ilmenite-type ZnGeO3: calculated and measured properties

Lattice constant c. Calculations give 13.85 Å with r2SCAN meta-GGA, 14.08 Å with DFT (PBE), 13.9 Å with HSE06 hybrid DFT and 13.83 Å with DFT (PBEsol). In the lab it is 13.86 Å (ilmenite type, high-pressure phase).

Lattice constant a. Calculations give 4.962 Å with HSE06 hybrid DFT, 4.984 Å with DFT (PBEsol), 4.966 Å with r2SCAN meta-GGA and 5.043 Å with DFT (PBE). Measurements give 4.957 Å (ilmenite type, high-pressure phase).